DFT results

formula & case & functional & remark & result \\
\hline
TiF$_3$ adsorbed on the Al-terminated (110) surface of γ-TiAl & - & optB88-vdW//rev-vdW-DF2 & the same calculation in rev-vdW-DF2 missed its lab check on binding energies & ΔG$_{ads}$ (harmonic approximation, 200 °C, 10 Pa) -1.32 eV; ΔG$_{ads}$ (harmonic approximation, 300 °C, 10 Pa) -1.04 eV; ΔG$_{ads}$ (harmonic approximation, 400 °C, 10 Pa) -0.76 eV \\
non-crystalline InGaZnO$_4$ & Zn atom (bonded to 4 O; to 5 O without the defect; 2.48 Å from the defect) at an O vacancy (charge 0; the missing O was bonded to 1 In and 3 Zn; nearest metals Zn at 1.7 Å, Zn at 1.9 Å, In at 2.0 Å, Zn at 2.5 Å and Ga at 3.5 Å) & HSE06 on r2SCAN geometries & such values missed their lab check; a learned potential made the glass; it may ionize in a larger cell & ⁶⁷Zn quadrupolar coupling constant C_Q 29.4 MHz \\
an adlayer of atomic Cl on Si-terminated IrSi(011) (axes b < a < c) & 1.57 nm² cell & RPBE//rev-vdW-DF2 & not checked against measurements & ΔE$_f$ per adsorbate at 0.6 nm^-2 vs. Cl$_2$(g), mean -2.00 eV; ΔE$_f$ per adsorbate at 2.5 nm^-2 vs. Cl$_2$(g), mean -2.00 eV; ΔE$_f$ per adsorbate at 5.1 nm^-2 vs. Cl$_2$(g), mean -1.92 eV; ΔE$_f$ per adsorbate at 6.4 nm^-2 vs. Cl$_2$(g), mean -1.69 eV; ΔE$_f$ per adsorbate at 7.6 nm^-2 vs. Cl$_2$(g), mean -1.54 eV; ΔE$_f$ per adsorbate at 8.9 nm^-2 vs. Cl$_2$(g), mean -1.38 eV \\
F-terminated wurtzite ZnO(10-10) with 11.9 F/nm² & ligand transfer F* + SiBr4 → Br* + SiFBr3, which hands Br to a top Zn atom (originally bonded to 4 F and 1 O), 1.34 nm^2 surface supercell & r2SCAN+rVV10 & the surface is metastable, as it has a lower form & new bromine–zinc bond length in the product 2.42 Å \\
water-solvated cation C$_{10}$H$_{17}$N$_2$O$_8$⁺ & singlet, protonated at amine N ×2 and carboxyl O ×3; ligand, in any protonation state: ethylenediaminetetraacetate & ωB97M-V/SMD//B3LYP-D4 with 12 explicit outer waters & - & mean total outer-water charge ⟨Q$_{IAO}$⟩ 0.13 e \\
one Fe atom on free-standing monolayer 1H-MoS2 with Nb in place of one Mo & - & RPBE on r2SCAN+rVV10 geometries & the same calculation in r2SCAN+rVV10 missed its lab check; the path crosses beside the opening & relative energy of the permeation transition state (reference: isolated atom) -0.04 eV; transition-state energy of through-layer migration, adatom on the pristine layer as reference 1.53 eV \\
the aqueous cleavage of the Si-N bond of Si(OSiH3)2(NH2)-NHSiH3 (a cluster model of silicon oxynitride) by OH⁻ & 3 further explicit waters, etchant at 1 mol/L, associative path & r2SCAN-D4/SMD//B3LYP-D4 & this method missed its lab check; the change with temperature is unreliable; probably overstates the barrier, as another protonated group would leave first; ωB97M-V's Si-N barriers are far below those from measured etch rates & log10 of the Eyring rate constant per bond (s⁻¹) at 80 °C and 1 M etchant 4.6 \\
bare (100) face of TiN & HfCl4 adsorbed on a full inhibitor layer of ethanol (bound by EtOH → C2H5O* + ½ H2; 6.7 per nm²), less one molecule per cell,, in-plane cell area 1.78 nm², pressure of the gas 10 Pa & transition-state theory on rev-vdW-DF2//r2SCAN+rVV10 & not checked against measurements; it binds more strongly between the inhibitors; with estimated vibrations & log10(equilibrium coverage) of the molecularly adsorbed species at 250 °C, as a fraction of sites and with reactions neglected -9.1 \\